[PBE] cubic ZrC (space group Fm-3m), using the NbC cell parameters (remark: without LO-TO splitting): highest phonon wavenumber at q = 0 (without LO–TO splitting) = 546 cm⁻¹
[LDA (VWN)] tetragonal GaAl2P3 (space group I-4m2), +2% (100) biaxial strain: harmonic mean of the directional hole effective masses = 0.287 m_0
[r2SCAN] monoclinic Ag5AuSn2 (space group Pm): electronic DOS in a window of about ±0.2 eV centered on the Fermi energy = 0.257 states/eV per atom
[LDA] monoclinic KSrFe4As4 (space group C2/m), uniaxially strained by +0.5% along [001]: electronic DOS in a window of about ±0.2 eV centered on the Fermi energy = 0.786 states/eV per atom
[r2SCAN] tetragonal YNbO4 (space group P-4m2) (remark: doubtful): harmonic mean of the directional hole effective masses = 1.379 m_0
[rev-vdW-DF2] monoclinic BiMnS3 (space group C2/m), +0.75% (010) biaxial strain: lattice parameter a = 6.459 Å, lattice parameter b = 10.85 Å, c = 6.626 Å, ρ_calc = 5.476 g/cc, nearest-neighbor distance averaged over all atoms = 2.407 Å, shortest Bi–X distance (X in the first shell) = 2.710 Å
[r2SCAN] NbTe2, nanosheet: work function Φ = 5.1 eV
[PBE+D3(BJ)] wurtzite ZnS: calculated minimum direct energy gap = 2.160 eV [experiment: band gap = 3.91 eV (2H, 2 K, gap at Gamma)]
[vdW-DF-cx] orthorhombic TaWMo2Se8 (space group Pmm2), (010)-plane biaxial strain: +2.25%, cell clamped out of plane: electronic DOS in a window of about ±0.4 eV centered on the Fermi energy = 0.239 states/eV per atom
[PET-OMat-S (machine-learned potential)] tetragonal TaRe2 (space group I4/mmm): VRH shear modulus G = 133.7 GPa, aggregate Young's modulus Y (VRH) = 347.6 GPa, C11 = 454.4 GPa, C12 = 213.4 GPa, C13 = 204.8 GPa, C33 = 453.4 GPa
[PBE] NbMoN2 (space group P-3m1), +1.6% biaxial strain in the (0001) plane, other dimensions held: nearest-neighbor distance averaged over all atoms = 2.220 Å, shortest Mo–X distance (X in the first shell) = 2.212 Å, maximum first-shell Mo–neighbour separation r_max = 2.212 Å
[PBE] monoclinic Pb6SSe2Te3 (space group C2): lattice parameter a = 7.791 Å, lattice parameter b = 13.61 Å, c = 7.797 Å, ρ_calc = 7.747 g/cc, nearest-neighbor distance averaged over all atoms = 3.042 Å, β angle of the conventional unit cell = 109.6 degrees